Simulation summary

When interstitial H at the asymmetric 52.2° grain boundary (3 -4 0)/(2 -11 10) (Σ75) in fcc Cu (site ranked 2 of 151 from the most stable by a learned potential, 1.04 solute atoms per nm²) is calculated with r²SCAN (remark: not checked against measurements), the E_seg relative to the most stable site in bulk Cu (negative if bound) is -0.25 eV.